Simulation summary

- Ba2AuS2Br (R-3m, rhombohedral): LDA electron effective mass m* 0.62 m₀